Computed values

* Pt2RuY3 (space group Cmmm): r²SCAN color coordinate L* 77, CIELAB a* (+ red, − green) 1, CIE 1976 b* coordinate 9, CIELAB chroma C* 9
* YAg3Ga3 (space group P21/m): r²SCAN color coordinate L* 84, CIELAB a* (+ red, − green) -1, CIE 1976 b* coordinate 0.00, CIELAB chroma C* 1
* Mg2Pd2PtSc5 (space group P4/mbm): r²SCAN color coordinate L* 80, CIELAB a* (+ red, − green) -1, CIE 1976 b* coordinate 5, CIELAB chroma C* 5
* NbNi3Si2 (space group C2/m): r²SCAN color coordinate L* 76, CIELAB a* (+ red, − green) 0.00, CIE 1976 b* coordinate 1, CIELAB chroma C* 1
* HfPd12Y3 (space group P4/mmm): r²SCAN color coordinate L* 78, CIELAB a* (+ red, − green) -1, CIE 1976 b* coordinate -6, CIELAB chroma C* 6
* Sr2Zn3Al (space group Fmmm): r²SCAN color coordinate L* 85, CIELAB a* (+ red, − green) -3, CIE 1976 b* coordinate 26, CIELAB chroma C* 26
* CoLa2 (space group C2/m): r²SCAN color coordinate L* 80, CIELAB a* (+ red, − green) 0.00, CIE 1976 b* coordinate 0.00, CIELAB chroma C* 0.00
* NiSmZn (space group P-62m): r²SCAN color coordinate L* 80, CIELAB a* (+ red, − green) -2, CIE 1976 b* coordinate -1, CIELAB chroma C* 2
* YRh6Ga5 (space group Cmmm): r²SCAN color coordinate L* 74, CIELAB a* (+ red, − green) -1, CIE 1976 b* coordinate -1, CIELAB chroma C* 1
* Ag3Al4Ba2Zn (space group P-4m2): r²SCAN color coordinate L* 85, CIELAB a* (+ red, − green) -4, CIE 1976 b* coordinate 14, CIELAB chroma C* 15
* SrCu2Al3 (space group Cmcm): r²SCAN color coordinate L* 81, CIELAB a* (+ red, − green) 0.00, CIE 1976 b* coordinate -1, CIELAB chroma C* 1
* Zr3IrPt2Al3 (space group P-62m): r²SCAN color coordinate L* 76, CIELAB a* (+ red, − green) 0.00, CIE 1976 b* coordinate 4, CIELAB chroma C* 4
* CoZn3Zr2 (space group R-3m): r²SCAN color coordinate L* 78, CIELAB a* (+ red, − green) 2, CIE 1976 b* coordinate 6, CIELAB chroma C* 6
* Ca2In5Mg (space group I4/mmm): r²SCAN color coordinate L* 93, CIELAB a* (+ red, − green) -1, CIE 1976 b* coordinate 2, CIELAB chroma C* 3
* Co3Fe2 (space group C2/m): r²SCAN color coordinate L* 79, CIELAB a* (+ red, − green) 1, CIE 1976 b* coordinate 3, CIELAB chroma C* 3
* Co5V3 (space group Cmmm): r²SCAN color coordinate L* 82, CIELAB a* (+ red, − green) 1, CIE 1976 b* coordinate -3, CIELAB chroma C* 3
* Al3Ba2Ga5 (space group Ibam): r²SCAN color coordinate L* 82, CIELAB a* (+ red, − green) -1, CIE 1976 b* coordinate -3, CIELAB chroma C* 3
* Ga6MgZn (space group P4/mmm): r²SCAN color coordinate L* 97, CIELAB a* (+ red, − green) 0.00, CIE 1976 b* coordinate 0.00, CIELAB chroma C* 0.00
* Al9Pd2Sr (space group P6/mmm): r²SCAN color coordinate L* 85, CIELAB a* (+ red, − green) -1, CIE 1976 b* coordinate -1, CIELAB chroma C* 1
* Ga2IrLaNi (space group I-4m2): r²SCAN color coordinate L* 76, CIELAB a* (+ red, − green) 3, CIE 1976 b* coordinate 3, CIELAB chroma C* 4
* Be3Nb (space group R-3m): r²SCAN color coordinate L* 77, CIELAB a* (+ red, − green) 1, CIE 1976 b* coordinate 0.00, CIELAB chroma C* 1
* BIrZn (space group P21/m): r²SCAN color coordinate L* 75, CIELAB a* (+ red, − green) -3, CIE 1976 b* coordinate 6, CIELAB chroma C* 7
* C2SnZr4 (space group Cmcm): r²SCAN color coordinate L* 72, CIELAB a* (+ red, − green) 0.00, CIE 1976 b* coordinate -2, CIELAB chroma C* 2
* CaAu2Ga2 (space group P4/nmm): r²SCAN color coordinate L* 88, CIELAB a* (+ red, − green) -2, CIE 1976 b* coordinate 4, CIELAB chroma C* 5